boron carbide (#8), O-for-C substitution (OC), at the 2a Wyckoff position with 4 B nearest neighbours, average distance 1.56 Å by r2SCAN => nearest-neighbor O-B distance (charge state +2) 1.52 Å, oxygen displacement from the lattice site in the +2 charge state 0.26 Å
hydroxylated m-ZrO$_{2}$(-111) surface (4.5 bridging OH/nm²), reaction C6H11* + H2 → C6H12 + H* at a full inhibitor layer of 3-hexyne (bound by hexyne + H* → C6H11*; 3.0 per nm²), 1.33 nm² supercell by HSE06-D3(BJ)//r2SCAN+rVV10 (remark: r2SCAN+rVV10 missed its lab check on layers' densities and losses; the adsorbed and transition states count from slightly different forms of the surface; the reference surface relaxed to a lower form) => activation energy E$_{a}$ referenced to the adsorbed state 2.68 eV
free-standing HfO$_{2}$ slab (parent phase: polar orthorhombic Pca21, orientation: (010), cation layers: 8), polar axis: c, in-plane lattice: relaxed, reference area: as cut, adsorbates: none by r2SCAN+rVV10 (remark: not checked against measurements) => cation-plane spacing d(1–2), numbered from the outermost plane, mean of top and bottom 2.249 Å, cation-plane spacing d(2–3), numbered from the outermost plane, mean of top and bottom 2.691 Å, cation-plane spacing d(3–4), numbered from the outermost plane, mean of top and bottom 2.320 Å, cation-plane spacing d(4–5), numbered from the outermost plane, mean of top and bottom 2.688 Å
the gas-phase dissociative electron attachment e⁻ + YCl3(NH3) → YCl2(NH3)⁻ + Cl by r2SCAN-D4//ωB97X-D3(BJ) (remark: not checked against measurements) => minimum energy thermochemically required for the reaction at 0 K 4.91 eV